Calculated properties

The reaction [C2H3O2]* + WF6 → F* + [C2H3O2]WF5* at a full inhibitor layer of acetic acid (bound by AcOH → C2H3O2* + ½ H2; 5.6 per nm²) on pristine TiN(100) (supercell area of 1.78 nm²) was studied in rev-vdW-DF2//r²SCAN+rVV10 (remark: not checked against measurements; an unconfirmed saddle), where its transition-state energy (relative to the separated reactants) equals 0.11 eV.
Within r²SCAN+rVV10, the reaction O-H* + Ru(tmm)(CO)3 → O-Ru(CO)3(tmm·H)* (Ru(tmm)(CO)3 = tricarbonyl(trimethylenemethane)ruthenium) at a full inhibitor layer of aniline (bound by aniline + OH* → C6H6N* + H2O; 4.2 per nm²), less one molecule per cell, on a-HfO₂ slab with 6.7 surface OH per nm² (supercell area of 1.19 nm²) (remark: not checked against measurements; one patch of a glass that a learned potential made) is found to have a transition-state energy (relative to the separated reactants) of 2.44 eV, an activation barrier (from the adsorbed state) of 3.02 eV, a shift of the transition-state energy by the inhibitor (inhibited less uninhibited surface, each at its best site) of 2.15 eV and a reaction energy (from the separated reactants to the adsorbed products) of 1.15 eV.
The reaction N-H* + Hf(NMe2)4 → N-Hf(NMe2)3* + HNMe2 (Hf(NMe2)4 = tetrakis(dimethylamido)hafnium) at a full inhibitor layer of benzotriazole (bound by benzotriazole + NH2* → C6H4N3* + NH3; 3.4 per nm²), less one molecule per cell, on non-crystalline Si₃N₄ with 4.3 surface NH₂ and 4.3 surface NH per square nanometer (supercell area of 1.16 nm²) was studied in ωB97M-V//r²SCAN+rVV10 (remark: not checked against measurements; its edge-sharing tetrahedra may be unusually reactive; one patch of a glass that a learned potential made; the slab has a lower form), where its transition-state energy (relative to the separated reactants) equals 0.21 eV, its activation barrier (from the adsorbed state) equals 1.46 eV, its shift of the transition-state energy by the inhibitor (inhibited less uninhibited surface, each at its best site) equals 1.20 eV, its reaction energy (from the separated reactants to the adsorbed products) equals -0.01 eV and its reaction energy (from the separated reactants to the separated products) equals -0.45 eV.
The reaction HfCl4 → HfCl3* + Cl* at a full inhibitor layer of butanethiol (bound by BuSH → C4H9S* + H*; 0.7 per nm²) on dried amorphous SiO₂ surface exposing strained Si sites (free OH density 1.4 nm⁻²) (supercell area of 1.45 nm²) was studied in ωB97M-V//r²SCAN+rVV10 (remark: not checked against measurements; from a constrained structure, not a true saddle; one patch of a glass that a learned potential made; the slab has a lower form), where its transition-state energy (relative to the separated reactants) equals -1.00 eV, its activation barrier (from the adsorbed state) equals 0.17 eV and its shift of the transition-state energy by the inhibitor (inhibited less uninhibited surface, each at its best site) equals 0.07 eV.
The reaction [C2H5O]* + HfCp(NMe2)3 → NMe2* + [C2H5O]Hf(C5H5)(NMe2)2 (HfCp(NMe2)3 = (cyclopentadienyl)tris(dimethylamido)hafnium) at a full inhibitor layer of ethanol (bound by EtOH → C2H5O* + ½ H2; 5.7 per nm²), less one molecule per cell, on bare ruthenium(0001) (supercell area of 1.57 nm²) was studied in optB88-vdW//r²SCAN+rVV10 (remark: not checked against measurements; from a constrained structure, not a true saddle; the products lie above the transition state), where its transition-state energy (relative to the separated reactants) equals 0.09 eV.
Within optB88-vdW//r²SCAN+rVV10, the reaction O-[C3H9Si]* + MoOCl4 → O-MoOCl3* + [C3H9Si]Cl at a full inhibitor layer of (dimethylamino)trimethylsilane (bound by SiMe3(NMe2) + H* → SiC3H9* + C2H7N; 2.7 per nm²), less one molecule per cell, on amorphous Al2O3 with 7.2 OH per nm² (1.11 nm² cell) (remark: not checked against measurements; one patch of a glass that a learned potential made; the slab has a lower form) is found to have a transition-state energy (relative to the separated reactants) of 0.02 eV, an activation barrier (from the adsorbed state) of 1.04 eV, a reaction energy (from the separated reactants to the adsorbed products) of -1.39 eV and a reaction energy (from the separated reactants to the separated products) of -0.63 eV.
The reaction HfCp(OMe)3 → Hf(C5H5)(OMe)2* + OMe* (HfCp(OMe)3 = (cyclopentadienyl)trimethoxohafnium) at a full inhibitor layer of acetic acid (bound by AcOH → C2H3O2* + ½ H2; 7.4 per nm²) on bare tungsten(110) (supercell area of 1.48 nm²) was studied in optB88-vdW//r²SCAN+rVV10 (remark: not checked against measurements; from a constrained structure, not a true saddle), where its transition-state energy (relative to the separated reactants) equals 6.36 eV, its activation barrier (from the adsorbed state) equals 7.06 eV and its shift of the transition-state energy by the inhibitor (inhibited less uninhibited surface, each at its best site) equals 9.18 eV.
Within rev-vdW-DF2//r²SCAN+rVV10, the reaction [C5H7O2]* + Ru(tmm)(CO)3 → [C5H7O2]Ru(tmm)(CO)2* + CO (Ru(tmm)(CO)3 = tricarbonyl(trimethylenemethane)ruthenium) at a full inhibitor layer of acetylacetone (enol) (bound by Hacac → C5H7O2* + ½ H2; 3.3 per nm²), less one molecule per cell, on bare molybdenum(110) (supercell area of 1.54 nm²) (remark: not checked against measurements; from a constrained structure, not a true saddle; the constraint may raise the top) is found to have a transition-state energy (relative to the separated reactants) of 0.88 eV and an activation barrier (from the adsorbed state) of 1.28 eV.
The reaction Mo(CO)6 → Mo(CO)5* + CO on Si(100)-(2×1):Cl with one Cl per dimer atom (supercell area of 1.18 nm²) was studied in HSE06-D3(BJ)//r²SCAN+rVV10 with a ωB97M-V cluster correction (remark: r2SCAN+rVV10 missed its lab check on barriers), where its transition-state energy (relative to the separated reactants) equals 1.01 eV.